With scalar-relativistic LDA, we obtain for an isolated pair of neutral Sc and Rh atoms (lowest electronic state found, relative to the separate atoms) (remark: not checked against measurements) an interaction energy ΔE_int at 1.2 Å of 31.43 eV, an interaction energy ΔE_int at 1.3 Å of 15.23 eV, an interaction energy ΔE_int at 1.4 Å of 5.203 eV, an interaction energy ΔE_int at 1.5 Å of -0.826 eV, an interaction energy ΔE_int at 1.6 Å of -4.310 eV and an interaction energy ΔE_int at 1.8 Å of -7.112 eV.

Calculations on the gas-phase ion-pair formation e⁻ + MoOCl(OEt) → MoO(OEt)⁺ + Cl⁻ + e⁻ with ωB97M-V//ωB97X-D3(BJ) (remark: not checked against measurements) yield a thermochemical threshold Eth(0 K) of 8.29 eV.

With HSE06-D3(BJ) on r²SCAN+rVV10 geometries, we obtain for a bilayer of WSSe (S-W-Se from the bottom) on MoSSe (Se-Mo-S from the bottom) in AbA AbA stacking (registry given bottom first, anions in caps, strained to a shared lattice constant a) (remark: not checked against measurements; sensitive to the layer spacing, which this method didn't relax) a relative stacking energy (AbA BcB set to zero) of 128.77 meV per unit cell.

Calculations on an O atom (bonded to 1 In and 3 Zn; 3.72 Å from the defect) at interstitial H (charge -1; as a hydroxyl; nearest metals Zn at 2.3 Å, Zn at 2.5 Å, Ga at 2.6 Å, Zn at 2.6 Å and Ga at 2.7 Å) in amorphous InGaZnO4 with r²SCAN (remark: not checked against measurements; a learned potential made the glass; metals trap two of the electrons, and in HSE06 such forms are almost never as stable as charge +1; without the cell's charged background, about 0.2 eV higher per unit of positive charge; with the core hole its sign may differ) yield an initial-state chemical shift of the O 1s binding energy from its mean in the defect-free film of -0.04 eV and a ΔEB(O 1s, initial state) with respect to the same site in the defect-free cell of -0.24 eV.

With r²SCAN+rVV10, we obtain for Mg and Sn co-doped wurtzite AlN (12.5% and 12.5% of cation sites, respectively) (stress-free, one Al36Mg6Sn6N48 SQS, homogeneous ferroelectric reversal along the path through the layered-hexagonal nonpolar reference) (remark: this method missed its lab check; real films switch at far lower fields) an intrinsic coercive field from the maximum slope of the switching path, forward of 26.3 MV/cm and a theoretical intrinsic coercivity from the steepest slope of the polarization-reversal path, backward of 25.6 MV/cm.

Calculations on the reaction Ni(dmap)2* → Ni(dmap)* + dmap* on Ni/Si-terminated NiSi(111) (dmap: 1-dimethylamino-2-propoxide) with optB88-vdW//rev-vdW-DF2 (remark: this method puts whole depositions too far uphill) yield an energy of reaction with all species adsorbed separately of -3.15 eV.

With rev-vdW-DF2, we obtain for a single W_Al defect in the first atomic layer of RuAl(110) (Al/Ru termination) a height of the tungsten atom over the uppermost atoms of the pristine surface of -0.07 Å, an off-site displacement of W of 0.07 Å, a minimum W–Ru interatomic distance of 2.52 Å, a minimum W–Al interatomic distance of 2.97 Å, a Bader charge on W of 0.60 e and a Δr_max (host atoms) of 0.10 Å.

Calculations on an O atom (bonded to 1 In and 3 Zn; 2.93 Å from the defect) at an O vacancy (charge 0; the missing O was bonded to 1 In, 2 Ga and 1 Zn; nearest metals Ga at 1.6 Å, In at 1.7 Å, Ga at 2.1 Å, Zn at 2.5 Å and Zn at 3.6 Å) in amorphous oxide with a metal composition of In:Ga:Zn = 1:2:1 with r²SCAN (remark: such values missed their lab check; a learned potential made the glass) yield a ¹⁷O quadrupole coupling constant (C_Q) of 1.76 MHz and an asymmetry parameter η of the electric field gradient tensor of 0.29.

With rev-vdW-DF2//r²SCAN+rVV10, we obtain for the etch step SF4(g) → 2 F (each on 1 Al) + SF2 (on 1 N) (SF4 breaking its S-F bond) on bare AlN(10-10) (0.93 nm² cell) (remark: not checked against measurements) a product energy relative to the separated reactants of -5.58 eV.

With optB88-vdW//rev-vdW-DF2, we obtain for Rh(CH2CHCH)(CO)2* decomposition to Rh(CO)2* + CH2CHCH* on an Si-terminated MnP-type RhSi(011) slab with axes labelled so that b < a < c (remark: the same calculation in rev-vdW-DF2 missed its lab check) a reaction barrier measured from the adsorbed reactant of 0.00 eV.

With PBEsol, we obtain for polar orthorhombic (Pca21) ZrO2 with Ba on 3.12% of the cation sites and compensating vacancies on 1.56% of the O sites (stress-free, one quasi-random Zr31BaO63 cell) (remark: not checked against measurements) an a of 5.276 Å, a cell parameter b of 5.052 Å and a c-axis length of 5.098 Å.

Calculations on HCOOH* → COOH* + H* on Rh(111) precovered with 6.0 CO/nm² (in-plane cell area 1.01 nm²) with harmonic transition-state theory on optB88-vdW//rev-vdW-DF2 (remark: the same calculation in rev-vdW-DF2 missed its lab check on clean surfaces' barriers; any barrier to entering the layer is left out) yield a log10(reaction probability per collision from the gas) at 300 °C, site blocking by the layer ignored of -0.5.

With HSE06, we obtain for the Co_i defect in cubic AlSb in F-43m (remark: a lower state may be missing; this method missed its lab check on levels) a ZPL (h⁺ capture at q = 0) of 1.29 eV, a Franck–Condon shift for hole capture at charge 0 of 0.10 eV, a photoluminescence peak energy for radiative recombination of a valence-band hole with the defect in charge state 0 of 1.19 eV and an emission FWHM at 300 K for hole capture in charge state 0 of 0.17 eV.

Calculations on gaseous MoO(OEt) (name: ethoxooxomolybdenum) with B2GP-PLYP-D3(BJ)//ωB97X-D3(BJ) (remark: the doublet is spin-contaminated, so the true gap may differ much) yield an electronic energy of the doublet relative to the quartet of 0.55 eV.

Calculations on the reaction RuCpEt(CO)2 → RuC9H10O2* (in which the surface's Si-N bond parts; RuCpEt(CO)2 = dicarbonyl(cyclopentadienyl)(ethyl)ruthenium) on amorphous Si3N4 with 4.3 NH2 and 4.3 NH per 100 Å² of surface (A = 1.16 nm² per cell) with ωB97M-V//r²SCAN+rVV10 (remark: not checked against measurements; its edge-sharing tetrahedra may be unusually reactive; one patch of a glass that a learned potential made; the slab has a lower form) yield an energy of the adsorbed products relative to the separated reactants of -0.85 eV.

With r²SCAN, we obtain for hexagonal LuCd2 in P6/mmm (remark: not checked against measurements; the lattice has imaginary phonons at 295 K in one or more functionals) a SF, summed over both spins of 29.0 Å⁻², a mean Fermi velocity vF of 8.01 ×10⁵ m/s and a N(EF) of 0.576 states/(eV atom).